Computed values

DFT-r2SCAN predicts that tetragonal Cu2BaSbAs in P4/nmm, #129 has a unscreened plasma energy of free electrons of 4.37 eV, a least unscreened plasma energy over polarisations of 2.44 eV, a lowest plasmon of 12.45 eV, a sunlight absorbed by an opaque piece of 49 %, a daylight through a 10 nm film of 47 % and a width of hyperbolic range of 0.03 eV.
DFT-r2SCAN predicts that hexagonal GaNi3La2 in P63/mmc, #194 has a unscreened plasma energy of free electrons of 3.38 eV, a least unscreened plasma energy over polarisations of 2.78 eV, a lowest plasmon of 11.80 eV, a plasmonic quality −ε1/ε2 at 633 nm of 0.25, a sunlight absorbed by an opaque piece of 38 % and a daylight through a 10 nm film of 23 %.